DFT results

ordered TaW$_{0.8}$Mo$_{0.2}$ [P4/mmm] | r²SCAN-L | energy of formation: -0.12 eV per atom
Al$_2$Au$_3$GaTi$_3$Zn$_3$ [P-1] | BEEF-vdW (remark: doubtful: it includes the strain energy of another functional's geometry) | energy of formation: -0.32 eV per atom
AlGaNiPt$_2$Ti [Pmm2], ordered, space group Pmm2, 100% unlike pairs | MACE-MPA-0 (machine-learned potential) | energy of formation: -0.69 eV per atom
barium platinum germanide BaPt$_2$Ge [P6$_3$/mmc] | HSE06 hybrid DFT | energy of formation: -0.81 eV per atom
strontium niobium sulfide SrNbS$_3$ [Pm-3m] | TM | energy of formation: -1.44 eV per atom
anatase-type O$_2$Zr | r2SCAN meta-GGA | energy of formation: -3.70 eV per atom [lab value: O2Zr (baddeleyite, P21/c): formation enthalpy = -1097.5 kJ/mol, or -3.7915 eV/atom (298.15 K)]
tungsten selenide WSe$_3$ [P4/mbm] | DFT-LDA (remark: doubtful: it includes the strain energy of another functional's geometry) | energy of formation: 0.17 eV per atom
BaGeLi$_2$S$_3$Se [Cm] | SCAN (remark: doubtful: it includes the strain energy of another functional's geometry) | energy of formation: -1.43 eV per atom
HfNiAgAl [F-43m] | DFT-LDA | energy of formation: -0.23 eV per atom
Br$_2$I$_2$Ti [Cmmm] | HSE06+D3(BJ) (remark: doubtful: it includes the strain energy of another functional's geometry) | energy of formation: -1.27 eV per atom
Ag$_2$Au$_4$InMg$_4$Pb [P2/m] | HSE06 hybrid DFT | energy of formation: -0.35 eV per atom
Nb-Pd-Ag compound Nb$_2$Pd$_3$Ag [P4mm] | SevenNet-0 (machine-learned potential) | energy of formation: -0.20 eV per atom
molybdenum nitride MoN [Pm-3m] | WC (remark: doubtful: it includes the strain energy of another functional's geometry) | energy of formation: -0.50 eV per atom [lab value: MoN (phase not stated): formation enthalpy = -70 kJ/mol]
Ca$_3$STe$_2$ [P-3m1] | RPA@r²SCAN | energy of formation: -2.05 eV per atom
cobalt aluminum silicide CoAl$_2$Si$_2$ [C2/m] | SCAN (remark: doubtful: it includes the strain energy of another functional's geometry) | energy of formation: -0.25 eV per atom
Al$_2$AsGa$_3$P$_4$ [R3m] | HSE06 hybrid DFT (remark: doubtful: it includes the strain energy of another functional's geometry) | energy of formation: -0.58 eV per atom